DFT results

## ordered Ga$_{0.4}$Al$_{0.6}$As$_{0.4}$Sb$_{0.6}$ (space group R3m), at 1.5 GPa
PBEsol results
lowest optical-branch frequency at the BZ center (negative for an imaginary mode): 33.57 cm-1

## HfCoNiSi$_{3}$ (space group R3m), -0.5% biaxial strain in the (0001) plane
PBEsol results
lowest optical-branch frequency at the BZ center (negative for an imaginary mode): 115.2 cm-1

## CaZrIr (space group P4/nmm)
PET-OMat-S (machine-learned potential) results
lowest optical-branch frequency at the BZ center (negative for an imaginary mode): 73.38 cm-1

## Mo$_{3}$Ge$_{2}$Si$_{4}$ (space group C222)
PBEsol results
lowest optical-branch frequency at the BZ center (negative for an imaginary mode): 149.2 cm-1

## Ru$_{3}$CuSi$_{2}$ (space group P4/mmm)
PET-MAD-S 1.6 (machine-learned potential) results
lowest optical-branch frequency at the BZ center (negative for an imaginary mode): 71.08 cm-1

## ZnB2O4 (space group C2/c)
PET-OMat-S (machine-learned potential) results
lowest optical-branch frequency at the BZ center (negative for an imaginary mode): 114.4 cm-1

## MoRhPt (space group I4mm)
PBEsol results
lowest optical-branch frequency at the BZ center (negative for an imaginary mode): 119.4 cm-1
phonon resistivity ρ$_{ph}$ perpendicular to c at T = 300 K: 7.767 μΩ cm
phonon-limited resistivity along the c axis at 300 K: 25.88 μΩ cm
λ$_{e}$-ph: 0.406
electronic mean free path ℓ at 300 K: 7.939 nm

## TiMoSi$_{2}$C$_{4}$ (space group P3m1), at 8 GPa
PBEsol results
lowest optical-branch frequency at the BZ center (negative for an imaginary mode): 78.79 cm-1

## Zr$_{3}$TaC$_{2}$N$_{2}$ (space group R-3m), -1.5% biaxial strain in the (0001) plane
PET-OMat-S (machine-learned potential) results
lowest optical-branch frequency at the BZ center (negative for an imaginary mode): 108.3 cm-1

## Ti4NiAg (space group Cmmm)
HSE06 results
lowest optical-branch frequency at the BZ center (negative for an imaginary mode): -114.0 cm-1

## LaLiSTe (space group R-3m), -0.75% biaxial strain in the (10-10) plane
HSE12s results
lowest optical-branch frequency at the BZ center (negative for an imaginary mode): 53.53 cm-1

## CsKSn$_{2}$O$_{3}$ (space group C2)
r2SCAN results
lowest optical-branch frequency at the BZ center (negative for an imaginary mode): 49.53 cm-1
⟨ε$_{∞}$⟩: 4.228
n$_{avg}$ (long-wavelength limit, mean over directions): 2.056

## Ba2TiSnO6 (space group Fm-3m), at 6 GPa
PBEsol results
lowest optical-branch frequency at the BZ center (negative for an imaginary mode): 124.0 cm-1
orientation-averaged phonon thermal conductivity at 300 K: 9.216 W m-1 K-1
κ$_{l}$,avg (300 K, no isotope scattering): 9.338 W m-1 K-1

## In$_{2}$SnS$_{5}$ (space group P1)
HSE06 results
lowest optical-branch frequency at the BZ center (negative for an imaginary mode): 41.23 cm-1

## Ti4Cr (space group I4/m), +3% biaxial strain in the (001) plane
CHGNet 0.3.0 (machine-learned potential) results
lowest optical-branch frequency at the BZ center (negative for an imaginary mode): 73.14 cm-1

## VPt$_{3}$ (space group Pm-3m), +2% uniaxial strain along [111], other dimensions held
PBEsol results
lowest optical-branch frequency at the BZ center (negative for an imaginary mode): 104.0 cm-1